[r²SCAN+rVV10] RhSrNaF₆ in P312, no. 149: calculated maximum gap around the Fermi energy = 2.736 eV, calculated highest occupied to lowest unoccupied eigenvalue gap = 2.736 eV
[HSE06] CsF₂ in I4/mmm, no. 139, neutral native Cs interstitial (Csᵢ), simulation box of 30 atoms: calculated maximum gap around the Fermi energy = 3.508 eV, calculated highest occupied to lowest unoccupied eigenvalue gap = 3.508 eV, M_tot per cell = 1 μB, max. atomic spin moment ms = 0.485 μB